Simulation summary

Crystal  Case  Functional  Remark  Hf 4f binding-energy shift from gaseous HfF₄ (Fermi-level reference for the solid, vacuum-level reference for the gas) [eV]
monoclinic HfO2(001) between Ti3AlC(001) electrodes  Hf atom (bonded to 5 O at 1.97 to 2.30 Å and 1 B at 2.58 Å; bonded to the added B; 2.6 Å into the monoclinic HfO2(001) from the electrode's outer plane) at interstitial B (0.6 Å outside the electrode's outer plane) in a stack  PBEsol ΔSCF on r2SCAN geometries  atoms' shifts narrowly missed their lab check; one small model of the interface; the stack's own moments are left out; a final state screened by an electron from the metal, up to 1 eV under the poorly screened one; the oxide's binding energies are probably too high  -8.91
O-enriched TiN(001)/monoclinic HfO₂(010)/TiN(001) heterostructure (O excess of 7.5 nm⁻²)  Hf atom (bonded to 7 O at 2.05 to 2.40 Å and 1 F at 2.69 Å; bonded to the added F; 3.2 Å into the monoclinic HfO2(010) from the electrode's outer plane) at interstitial F (0.6 Å outside the electrode's outer plane) in a stack  PBEsol ΔSCF on r2SCAN geometries  atoms' shifts narrowly missed their lab check; one small model of the interface; includes a wider rearrangement of the stack; atoms move off their sites; the oxide's binding energies are probably too high  -8.89